compound & space group & system & theory & remark & result \\
\hline
rhodium cobalt arsenide RhCoAs & Pnma, No. 62 & - & DFT-PBE & - & density of states N(E) averaged over approximately EF ± 0.4 eV 0.841 states/eV per atom; DOS spin polarization near EF -21.53 %; max. atomic spin moment ms 0.346 Bohr magnetons \\
intermetallic HfRe2 & P63/mmc, No. 194 & - & DFT-PBEsol & - & density of states N(E) averaged over approximately EF ± 0.4 eV 0.848 states/eV per atom \\
SiSn & R-3m, No. 166 & - & DFT (LDA) & - & density of states N(E) averaged over approximately EF ± 0.4 eV 0.234 states/eV per atom \\
GaAlNAs & P3m1, No. 156 & Ga-site Zn (ZnGa), 25% Zn & PBEsol+D3 & - & density of states N(E) averaged over approximately EF ± 0.4 eV 0.136 states/eV per atom \\
tin arsenide Sn4As3 & R-3m, No. 166 & As-site Si (SiAs) (site 1 of 2), 1 in 12 & DFT-PBEsol & doubtful & density of states N(E) averaged over approximately EF ± 0.4 eV 0.366 states/eV per atom \\
umangite (Cu3Se2) & - & Se-site P (PSe), 12.5% P & DFT-PBEsol & doubtful: the average over energy may be far from the value at the Fermi level itself, and can even change the other way & density of states N(E) averaged over approximately EF ± 0.4 eV 0.533 states/eV per atom \\
HfTa2NbC4 & C2/m & neutral C vacancy (next to 1 Hf, 2 Nb and 3 Ta), 32-atom cell & DFT-PBEsol & - & density of states N(E) averaged over approximately EF ± 0.4 eV 0.313 states/eV per atom \\
NbSSe & P-3m1, No. 164 & Nb-site Fe (FeNb), 1 in 8 & GFN1-xTB (tight binding) & doubtful: it relaxed to a cell whose proportions differ from the given one's by over 8% & density of states N(E) averaged over approximately EF ± 0.4 eV 0.859 states/eV per atom \\
InAlPSb & R3m, No. 160 & neutral vacant Sb site (VSb), 28-atom cell & DFT-PBE & - & density of states N(E) averaged over approximately EF ± 0.4 eV 0.167 states/eV per atom \\
C15 MgCu2 & - & - & DFT-PBEsol & - & density of states N(E) averaged over approximately EF ± 0.4 eV 0.372 states/eV per atom \\
fcc copper & - & neutral N interstitial defect (N_i), 27-atom cell & DFT-PBEsol & - & density of states N(E) averaged over approximately EF ± 0.4 eV 0.313 states/eV per atom \\
ZrVS4 & P-6m2 & As substituting for S (next to 3 Zr), under +1% of biaxial strain in the (0001) plane, 1 in 16 & DFT (LDA) & - & density of states N(E) averaged over approximately EF ± 0.4 eV 0.648 states/eV per atom; DOS spin polarization near EF -6.52 %; net μ_spin per cell 1.411 Bohr magnetons; max. atomic spin moment ms 0.419 Bohr magnetons \\